With r2SCAN with spin–orbit coupling, we obtain for wurtzite-derived ZnTiN₂ an Eg (r2SCAN+SOC) of 2.68 eV.

With r2SCAN with spin–orbit coupling, we obtain for K₈OI₃Br₃ in R-3m, #166 an Eg (r2SCAN+SOC) of 2.52 eV.